DFT results

cristobalite-type BAsO<sub>4</sub> (I-4), -0.75% biaxial strain in the (110) plane
functional: PET-OMat-S (machine-learned potential)
energy relative to the unstrained cell: 0.504 meV/atom
mean in-plane stress, positive in tension: -0.909 GPa

Mg<sub>2</sub>Hg<sub>2</sub>S<sub>3</sub>Se (P3m1)
functional: mBJ
calculated smallest direct gap: 1.524 eV